Computed values

crystal & case & functional & remark & result \\
\hline
VCp2 adsorbed on α-cristobalite SiO2(101) with 4.9 single silanols per nm² & molecular adsorption, coverage 0.61 nm⁻² & r2SCAN+rVV10 & - & deformation energy of the surface 0.14 eV; deformation energy of the adsorbate 0.01 eV; interaction energy of the deformed adsorbate and surface -0.86 eV; nonlocal dispersion term of the adsorption energy -0.37 eV \\
WCl$_{6}$ on the hydroxylated (0001) face of alpha-phase Al$_{2}$O$_{3}$ bearing 15.3 bridging OH nm⁻² & molecular adsorption, coverage 0.73 nm⁻² & r2SCAN+rVV10 & the gap nearly closes, so it's sensitive to the cell and method & deformation energy of the surface 0.00 eV; deformation energy of the adsorbate 0.00 eV; interaction energy of the deformed adsorbate and surface -0.56 eV; nonlocal dispersion term of the adsorption energy -0.37 eV \\
SiPh(OMe)3 adsorbed on amorphous HfO2 with 6.7 OH per nm² & coverage 0.42 per nm², intact & r2SCAN+rVV10 & one small patch, and a learned potential made the glass & deformation energy of the surface 0.28 eV; deformation energy of the adsorbate 0.19 eV; interaction energy of the deformed adsorbate and surface -2.04 eV; nonlocal dispersion term of the adsorption energy -0.80 eV \\
atomic fluorine on chlorine-terminated silicon (100) (2×1) with one chlorine per dimer atom & coverage of 0.85 × 10¹⁴ cm⁻² & r2SCAN+rVV10 & a bond of the surface opens & deformation energy of the surface 2.27 eV; interaction energy of the deformed adsorbate and surface -6.06 eV; nonlocal dispersion term of the adsorption energy -0.10 eV; zero-point energy change on adsorption 0.06 eV; highest harmonic wavenumber of the adsorbate 813 cm-1 \\